| formula | space group | case | theory | remark | result |
|---|---|---|---|---|---|
| silver titanium nitride Ag2TiN2 | P-3m1, no. 164 | - | PET-MAD-S 1.6 (machine-learned potential) | - | single-crystal elastic constant C44 33.76 GPa; Poisson's ratio (Voigt–Reuss–Hill average) 0.335; longitudinal wave speed c_L in a polycrystal 5.331 km s⁻¹; transverse sound velocity v_t of the polycrystalline aggregate 2.655 km s⁻¹; θ_D^el 384.3 K |
| chromium oxide CrO | P42/mmc, no. 131 | -2.4% biaxial strain in (001), no Poisson relaxation | GGA-PBEsol | - | mean nearest-neighbor separation 1.935 angstrom; shortest center-to-vertex distance in the O coordination polyhedron 1.935 angstrom; d_max from O to its first coordination shell 1.935 angstrom |
| In2BrI | - | two-dimensional (2D) nanosheet | HSEsol | - | computed band gap 1.2 eV |
| molybdenum vanadium telluride Mo2VTe6 | C2/m, no. 12 | - | rev-vdW-DF2 | - | E_form -0.2 eV/atom |
| indium gold sulfide InAuS | R-3m, no. 166 | - | r²SCAN | doubtful | average Au-site bond length (2 nearest neighbors) 2.321 angstrom |
| strontium bismuth tantalum oxide Sr2BiTaO6 | Fm-3m, no. 225 | - | r²SCAN | - | conduction-band effective mass 0.63 m_e |
| C2H9N4Se4P | Cc, no. 9 | - | HSE06+D3(BJ) | - | conduction-band effective mass 1.45 m_e |
| WNi3AlGa intermetallic | P4mm, no. 99 | - | DFT-LDA | - | density of states within about 0.2 eV of the Fermi energy 0.614 states/eV per atom |
| NiSeO3 | Pnma, no. 62 | - | B1WC | not the ground state | magnetic moment per atom 0.4 μB/atom |
| GaIn3AlN5 | R3m | - | HSE | - | conduction-band effective mass 0.13 m_e |
| rubidium silver copper telluride Rb2AgCuTe2 | P-6m2, no. 187 | - | r²SCAN | without LO-TO splitting | top zone-centre optical mode 164 cm⁻¹ |
| Nb3Ta2Mo2 | R-3m | - | GGA-PBEsol | without LO-TO splitting | top zone-centre optical mode 230 cm⁻¹ |